Calculated properties

crystal & space group & system & functional & remark & result \\
\hline
substitutional Ni at the Rh site of the Σ5 (310)[001] symmetric tilt grain boundary in CsCl-type RhAl & - & one solute atom per 0.84 nm² & PBEsol & not checked against measurements & Rice-Wang ΔW$_{sep}$ per solute, most favorable free-surface site on either side of the fracture (< 0 embrittling) 0.11 eV \\
anatase TiO2 & I41/amd & vacancy of Ti, net spin 1 μB at charge -3 and 0 μB at charge -4 & HSE06 & one charge is never the lowest (negative U) & (3−/4−) level relative to the valence band maximum 1.14 eV; (3−/4−) level's depth below the conduction band minimum 2.53 eV \\
carbon-doped Hf$_{0.5}$Zr$_{0.5}$O$_2$, monoclinic P21/c polymorph, 1.56% anion-site substitution, 1.56% of O sites vacant as compensation & - & stress-free, one quasi-random Hf16Zr16CO62 cell & LDA & not checked against measurements & orientationally averaged ε$_∞$ 5.27 \\
elementary step SiH$_2$CH$_3$* → CH$_3$* + SiH$_2$* over Si/Ti-terminated C54-TiSi$_2$(131) with lattice axes ordered a < b < c & - & - & harmonic transition-state theory on r2SCAN+rVV10//rev-vdW-DF2 & the same calculation in rev-vdW-DF2 missed its lab check on barriers; the saddle has no imaginary mode on a rigid slab & log10 of the forward rate coefficient in s⁻¹ at 200 °C 7.3; log10 of the forward rate coefficient in s⁻¹ at 300 °C 8.3; log10 of the forward rate coefficient in s⁻¹ at 400 °C 9.0; log₁₀(k_−1/s⁻¹), reverse step, per site with θ = 1 for each reacting adsorbate, T = 300 °C 9.3 \\
the gas-phase ligand exchange ZrH2Cl2 + SiH4 → ZrH3Cl + SiH3Cl & - & - & PBE0-D3(BJ)//ωB97X-D3(BJ) & not checked against measurements & ΔH of reaction at 298 K 133.3 kJ mol⁻¹ \\
C & No. 227 & substitutional S dopant adjacent to a substitutional Ge dopant, charge -1, spin 1/2, about Cs symmetry, nucleus: Ge with 3 C at 1.77 to 1.78 Å and 1 S at 1.98 Å, part of the defect, 2.71 Å from the atom with the most spin & HSE06 & - & ⁷³Ge quadrupolar coupling constant -13.1 MHz; EFG asymmetry (V$_{xx}$ − V$_{yy}$)/V$_{zz}$ 0.56; Voronoi spin population of the atom 0.007 electrons; s-orbital spin population in the atom's PAW sphere 0.004 electrons; p-projected spin magnetization within the atom's PAW sphere -0.001 electrons; d-projected spin magnetization within the atom's PAW sphere 0.003 electrons \\
bulk ZnO (P63mc) in which vanadium occupies 6.25% of the zinc positions (impurity density 2.6×10²¹ cm⁻³) & - & periodic array of neutral dopants, at the undoped r2SCAN lattice, no spin-orbit coupling & LAK on r2SCAN geometries & not checked against measurements; the mass is rough, as the band is strongly mixed & doped-to-undoped band velocity ratio at the Fermi surface, corrected for supercell band folding 0.88 \\
reaction of OH⁻ with Si(CF$_3$)(OH)$_2$-OSiH$_3$ in water that breaks the Si-O bond (cluster model of a low-k film or silane monolayer) & - & 3 further explicit waters, etchant at 1 mol/L, associative path & r2SCAN-D4/SMD//B3LYP-D4 & this method missed its lab check & free energy of the pre-reaction complex with respect to the isolated reactants at 25 °C -40.1 kJ mol⁻¹; Gibbs free energy of the first transition state (Si-O bond formation and 2 H transfers) relative to the separated reactants at 25 °C 7.7 kJ mol⁻¹; free energy of the adduct intermediate relative to the isolated reactants at 25 °C -46.5 kJ mol⁻¹; free energy of the second transition state (Si–O bond breaking) relative to the isolated reactants at 25 °C -5.7 kJ mol⁻¹; ΔG(separated reactants → product complex) at 25 °C -34.8 kJ mol⁻¹ \\
palladium interstitial in amorphous W$_{36}$Si$_{14}$N$_{50}$ & - & relaxed from the largest voids, mean over sites & PBEsol on r2SCAN geometries & not checked against measurements; a learned potential made the glass; an estimate, as the glass settled further at some sites & dissolution energy relative to bulk Pd 0.38 eV \\
the second transition state in the aqueous cleavage of the Ge-O bond of GeH2(SiH3)-OH (a cluster model of SiGe) by water & - & 3 further explicit waters, in pure water, associative path; at this point: Ge-O breaks and 2 H transfers & B3LYP-D4/C-PCM & - & Ge–O(leaving group) distance 2.257 Å; absolute value of the imaginary frequency 289 cm⁻¹ \\
hydrogen-terminated silicon (100)-(2×1) with one hydrogen atom at each end of every dimer & - & gain peak (mostly the symmetric C-H stretch of CH3 bonded to O) in the infrared difference spectrum (after less before, reacting groups only, field normal to the surface, 20 cm-1 line width) of the step Si-H* + Hf(OMe)4 → Si-Hf(OMe)3* + MeOH, 1.2 nm² cell & r2SCAN+rVV10 & the product may have lower forms & ω$_{harm}$ 2984 cm⁻¹ \\
(100) surface of molybdenum, initially bare, with 15.2 fluorine atoms added per square nanometer & - & recoil ejection of F from the surface, kick along the outward normal to the F atom, which has 2 F-Mo bonds to the surface and is outermost, 0.79 nm² cell at 0 K, one trajectory after a recoil of 4.841 eV & r2SCAN molecular dynamics & - & restoring force on the fluorine atom at t = 7.97 fs 2.99 eV/Å; restoring force on the fluorine atom at t = 17.63 fs 2.72 eV/Å; restoring force on the fluorine atom at t = 28.24 fs 1.66 eV/Å; restoring force on the fluorine atom at t = 45.9 fs 0.64 eV/Å; restoring force on the fluorine atom at t = 72.05 fs 0.21 eV/Å \\
TiSi & No. 62 & Hf incorporated on the Si sublattice & PBEsol on r2SCAN geometries & not checked against measurements & Hf impurity formation energy, referenced to bulk Hf and bulk Si 3.83 eV \\
amorphous oxide of In and Ga in the atomic ratio 3:1 & - & O atom (bonded to 2 In and 1 Ga at 1.78 to 2.18 Å), defect-free, quenched sample 6 & r2SCAN with semicore states & such values missed their lab check; a learned potential made the glass & ¹⁷O C_Q 5.91 MHz \\
amorphous oxide of Ga and Zn in the atomic ratio 1:1 & - & Zn atom (bonded to 4 O; 3.52 Å from the defect) at an O vacancy holding one H (charge +1; as H on metal; the missing O was bonded to 2 Ga and 1 Zn; nearest metals Ga at 1.8 Å, Ga at 1.9 Å, Zn at 2.6 Å, Zn at 2.9 Å and Ga at 3.3 Å) & r²SCAN & such values missed their lab check; a learned potential made the glass & ⁶⁷Zn quadrupole coupling C_Q (eQV_zz/h) -17.2 MHz; electric-field-gradient (EFG) asymmetry η 0.61 \\
O_i point defect near the interface of a-HfO$_2$ on a-SiO$_2$ & - & 3.4 Å into the amorphous HfO2 from interface 2, bonded to 2 O at charge +2, bonded to 4 Hf at charge -2 & HISS & one site in one model; a metastable level in HSE06; not converged with the cell's size; its depth differs with its charge; the same calculation in HSE06 missed its lab check & trap energy E$_T$ − E$_V$ for the +2/+1 transition, with respect to the a-HfO$_2$ valence band 1.75 eV \\
monoclinic ZrO$_2$ & No. 14 & N incorporated on the O sublattice adjacent to N incorporated on the O sublattice, charge -1, spin 1/2, on the O site with 4 Zr at a mean 2.21 Å and the O site with 4 Zr at a mean 2.21 Å, about Ci symmetry, nucleus: N with 4 Zr at 2.12 to 2.27 Å, part of the defect and with the most spin, mean of 2 alike & PBEsol on HSE06 geometries & this charge is never the stable one & isotropic ¹⁴N hfcc 12.0 MHz; ¹⁴N anisotropic hyperfine constant b (A∥ = a + 2b) 17.7 MHz; quadrupolar coupling constant C$_Q$ for nitrogen-14 3.28 MHz; Voronoi spin population of the atom 0.386 electrons \\
diamond-cubic Ge & Fd-3m & Ta on Ge's site, charge +1, Ta relaxed off the site, like an interstitial beside a vacancy & HSE06 & from a small supercell, whose images affect the defect strongly & d(Ta–Ge) for the 10th closest Ge atom among the neighbours of Ta and of its initial site 4.44 Å; Ta–Ge stretching force constant for the 10th nearest Ge among the neighbors of Ta and of its initial site 0.2 eV/Å² \\
amorphous In-Zn oxide (In:Zn = 1:1) & - & In atom (bonded to 5 O; 2.95 Å from the defect) at an O vacancy holding two H (charge +2; as one H on metal and a hydroxyl; the missing O was bonded to 2 In and 2 Zn; nearest metals Zn at 1.9 Å, In at 2.1 Å, Zn at 2.6 Å, In at 3.0 Å and In at 3.6 Å) & HSE06 on r2SCAN geometries & such values missed their lab check, which had only other elements; a learned potential made the glass & ¹¹⁵In nuclear quadrupole coupling constant (C_Q) -111 MHz \\
hydroxylated (010) face of beta-Ga$_2$O$_3$ bearing 5.8 terminal and 5.8 bridging OH groups per square nanometer & - & O atom (bonded to H and C; donating an H bond to O) of intact adsorbed HCOOH, coverage 0.73 per nm² & r2SCAN ΔSCF on r2SCAN+rVV10 geometries & not checked against measurements; partly dissociated, with a bond stretched by over 18%; at best metastable, as a reacted form is lower & O 1s CLS vs. gaseous HCOOH (O site bonded to H and C) -2.47 eV; ΔE$_B$^IS(O 1s) with respect to O bound to H and C in gaseous HCOOH -0.57 eV; O 1s CLS final-state component relative to gas-phase HCOOH O bound to H and C -1.90 eV \\
bare Rh(111) & - & reaction ZnEt* → Zn* + Et* (further dissociation; following ZnEt2 → ZnEt* + Et*; the grafted Zn is bonded to three Rh of the surface), 0.99 nm² cell & r2SCAN+rVV10 & not checked against measurements; r2SCAN+rVV10's magnetism here may be an artefact & reaction energy 0.15 eV; ΔE$_{rxn}$, product at the best site found -0.01 eV \\
amorphous 3:1:1 indium-gallium-zinc oxide & - & In atom (bonded to 6 O at 2.08 to 2.32 Å) (the 2nd highest in coupling of 3 such), defect-free, quenched sample 5 & LAK on r2SCAN geometries & such values missed their lab check, which had only other elements; a learned potential made the glass & ¹¹⁵In nuclear quadrupole coupling constant (C_Q) -204 MHz \\
(001)-oriented polar orthorhombic HfO$_2$ (space group Pca2_1) between short-circuited titanium-terminated TiB$_2$(0001) electrodes & - & 8 cation planes thick, AlB2-type TiB2 strained to fit the film, abrupt single-domain model, polarization counted from cubic fluorite & PBEsol with a finer k-mesh on r2SCAN+rVV10 geometries & the same calculation in r2SCAN+rVV10 missed its lab check; includes any change in the interface's bonding & switching-induced shift of the electron injection barrier (P away from minus toward the electrode) 0.33 eV \\
Ti-substituted Pca2₁ ZrO$_2$, 12.5% of cation sites & - & clamped to the polar phase's (001) plane at -2% biaxial strain, in its own lowest orientation, one quasi-random Zr28Ti4O64 cell & r2SCAN+rVV10 & - & Ti effective coordination number 5.7; mean bond distance of Ti to its bonded neighbours 1.996 Å; Zr effective coordination number 6.6; mean bond distance of Zr to its bonded neighbours 2.139 Å; O effective coordination number 3.3; mean bond distance of O to its bonded neighbours 2.115 Å \\